HSE gives a native O interstitial in monoclinic TiAl4O8 in C2/m a (+/2+) double donor level above the valence band of 0.95 eV, a (+/2+) double donor level below the conduction band of 3.22 eV, a (0/+) donor level above the valence band of 1.46 eV, a (0/+) donor level below the conduction band of 2.71 eV, a (2−/0) transition level above the valence band of 2.48 eV and a (2−/0) transition level below the conduction band of 1.70 eV. r²SCAN predicts that the (10-10) facet of trigonal Ga3Ni2 in P-3m1 (terminated by a half-occupied layer of Ga over NiGa) has a vacuum work function of 4.6 eV. r²SCAN predicts that the (001) facet of monoclinic Y3CeS6 in P2_1/m (terminated by S over YS) has an outward relaxation of surface S atoms relative to the slab center of 0.12 angstrom. r2SCAN+rVV10 with HSE06 band edges gives Hg vacancy in MgHg2Te3 in Cmc21 a (0/2+) transition level above the valence band of 0.21 eV, a (0/2+) transition level below the conduction band of 0.92 eV, a (2−/0) transition level above the valence band of 0.32 eV and a (2−/0) transition level below the conduction band of 0.81 eV. r²SCAN gives the (001) surface of NiP in Cmc21 (ending in half a plane of P over P and, on the other side, ending in half a plane of P over 2 Ni) a surface energy averaged over both terminations of 1.30 J m⁻² and a mean direction-averaged surface stress (tensile positive) of 2.4 N/m. HSE predicts that N on O's site in SrTiO3 in Imma (site 8g at 0.25 0.51 0.25) (remark: further charges may be stable; By its imaginary polar vibration the perfect crystal would distort at 0 K, and these numbers are for the undistorted form) has a (2+/3+) triple donor level above the valence band of 1.11 eV, a (2+/3+) triple donor level below the conduction band of 2.28 eV, a (−/2+) transition level above the valence band of 1.60 eV and a (−/2+) transition level below the conduction band of 1.78 eV. r2SCAN+rVV10 with HSE06 band edges gives a native H interstitial in tetragonal beryllium hypophosphite (Be(H2PO2)2) in P4_12_12 a zero-phonon transition energy for hole capture by the q = -1 defect of 4.35 eV, a relaxation energy for hole capture in charge state -1 of 1.18 eV, an average phonon energy for hole capture in charge state -1 of 115 meV, a classical NMP hole-capture barrier (initial charge state -1) of 2.12 eV, a PL band maximum ħω_max for radiative capture of a VBM hole in charge state -1 of 3.16 eV and an emission linewidth at 300 K for hole capture by the -1 charge state of 0.88 eV. r²SCAN gives the complex formed by N on the O site and a Mg vacancy in magnesium oxide (MgO) (remark: N_O–v_Mg(+5) may not be converged; N_O–v_Mg can rearrange into a lower defect) a metastable (4+/5+) transition level above the valence band of -0.30 eV. r2SCAN+U predicts that a random alloy of V0.25Sn0.75O2 in P42/mnm has a heat of formation of -2.1 eV per atom. HSE predicts that vacancy-assisted diffusion of substitutional Mg on Ga sites in gallium phosphide (GaP) (-4 charge state) (remark: The guest and the vacancy have formal charges of one sign, so they may repel, and be kept together only by the definition; In r2SCAN a form with the empty site further from the guest, or the host further rearranged, lies up to 0.3 eV below the lowest compact form; The r2SCAN search in 216 sites also met a path whose top is at only about 1.8 eV) has an Em (3D) of 2.14 eV and a highest transition-state energy among solute hops of 0.98 eV. r2SCAN+rVV10 with HSE06 band edges predicts that F on S's site in CsSCN in Pnma (in equilibrium with the phases into which the crystal would decompose) has an E_form (EF at midgap) of 2.06 eV. r²SCAN predicts that a neutral Ba vacancy in monoclinic barium trimolybdate (BaMo3O10) in P2_1/c (Ba-rich) has an E_form of 10.9 eV. HSE predicts that the complex formed by Y on the Hf site and a Li interstitial in monoclinic hafnium oxide in P2_1/c (remark: some electrons of Y_Hf–Li_i(-2) may be the host's own) has a metastable (2−/−) double acceptor level above the valence band of 5.60 eV and a metastable (2−/−) double acceptor level below the conduction band of 0.08 eV. r2SCAN+U+rVV10 predicts that monoclinic FeYF6 in C2/m has a monolayer thickness excluding van der Waals radii of 2.55 angstrom, a bulk interlayer spacing of 3.93 angstrom and a shortest interatomic distance between layers of 2.69 angstrom. r²SCAN predicts that the (100) facet of orthorhombic Fe11Si in Cmmm (terminated by Fe11Si over Fe11Si) has an azimuthally averaged tensile surface stress of 1.9 N/m. r2SCAN with HSE06 band edges predicts that Zn vacancy in BeZnGe2As4 in I-4 has a (−/0) acceptor level above the valence band of 0.03 eV, a (−/0) acceptor level below the conduction band of 1.28 eV, a (2−/−) double acceptor level above the valence band of 0.10 eV and a (2−/−) double acceptor level below the conduction band of 1.20 eV. r2SCAN+rVV10 predicts that the (110) surface of Ga4Sb3As in P-43m (ending in Ga2Sb2 over Ga2SbAs, from the bulk band edges) has a conduction band minimum below the vacuum level of 4.6 eV. r²SCAN gives the (331) facet of cubic AgLi2Sb in F-43m (terminated by a half-occupied layer of Li over Li and Sb, from the bulk band edges) a VBM depth below vacuum of 3.3 eV. r2SCAN with HSE06 band edges gives S vacancy in HgZnS2 in Cm (site 2a at 0.44 0 0.78) a (0/2+) transition level above the valence band of 0.78 eV and a (0/2+) transition level below the conduction band of 0.74 eV. DD-RSH-CAM gives a Sn-on-S antisite in orthorhombic SnMg2S4 in Pnma (8d: 0.17, 0.5, 0.24) a (3+/4+) transition level above the valence band of 0.49 eV, a (3+/4+) transition level below the conduction band of 3.40 eV, a (2+/3+) triple donor level above the valence band of 1.16 eV, a (2+/3+) triple donor level below the conduction band of 2.73 eV, a (+/2+) double donor level above the valence band of 2.47 eV and a (+/2+) double donor level below the conduction band of 1.41 eV. r2SCAN with HSE06 band edges predicts that Br on Se's site in Ta2Pt3Se8 in Pbam (site 4h at 0.07 0.37 0.5, in the growth that favours it most) (remark: further charges may be stable) has an E_form (EF at midgap) of 0.97 eV. r2SCAN with HSE06 band edges predicts that a Tm-on-Rb antisite in monoclinic TmRbP4O12 in P2_1/c (in the growth limit that most favours this defect) (remark: further charges may be stable) has a formation energy in the +2 charge state with the Fermi level at the valence band maximum of -4.49 eV, a formation energy in the +1 charge state with the Fermi level at the valence band maximum of 0.35 eV and a formation energy in the 0 charge state with the Fermi level at the valence band maximum of 7.78 eV. r²SCAN predicts that a configurationally random alloy of LaCuxGa1−xO3 (x = 0.75) in R-3c has a mean absolute spin magnetic moment within Cu atomic spheres of 0.77 Bohr magnetons. r²SCAN gives the (110) facet of tetragonal AlGaCu2Se4 in I-4 (terminated by CuAlSe2 over CuGaSe2, from the bulk band edges) a VBM depth below vacuum of 5.2 eV. HSE predicts that the complex formed by Na on the Cd site and Na on the Cd site in cadmium telluride (CdTe) has a pair binding energy (positive if bound) for Na(Cd)^- + Na(Cd)^- -> (Na(Cd)-Na(Cd))^2- of -0.33 eV. r²SCAN predicts that a configurationally random alloy of IrAl2.25Mg0.75 in P6_3/mmc has a volume per atom of 16 Å3/atom. r²SCAN predicts that the (010) surface of BaMoO4 in C2/m (ending in half a plane of O over Ba, Mo (out of MoO2), 2 O (out of MoO2), half a plane of O and Ba2Mo2O4) has an outward relaxation of surface O atoms relative to the slab center of -0.05 angstrom. r2SCAN+rVV10 with HSE06 band edges gives N on the S site in rhombohedral gallium(II) sulfide (GaS) in R-3m a (−/0) acceptor level above the valence band of 0.41 eV and a (−/0) acceptor level below the conduction band of 2.01 eV. r2SCAN+rVV10 predicts that the (010) facet of orthorhombic SiSeS in Ima2 (terminated by Se over S, from the bulk band edges) has a conduction band minimum below the vacuum level of 3.6 eV. DD-RSH-CAM predicts that W on the Y site in YAG (YAG) has a FWHM at 300 K of the luminescence from electron capture by a centre of charge +2 of 0.80 eV. r²SCAN gives the (211) facet of cubic Al12Mo in Im-3 (terminated by a half-occupied layer of Al over Al) an azimuthally averaged tensile surface stress of 0.6 N/m. r2SCAN with HSE06 band edges predicts that F on the O site in triclinic Rb2In2Te6O16 in P-1 (2i site, fractional coordinates 0.27, 0.89, 0.15, growth regime where this defect forms most readily) (remark: further charges may be stable) has a formation energy in the +1 charge state with the Fermi level at the valence band maximum of -1.70 eV, a formation energy in the 0 charge state with the Fermi level at the valence band maximum of 1.42 eV and a formation energy in the -1 charge state with the Fermi level at the valence band maximum of 4.53 eV.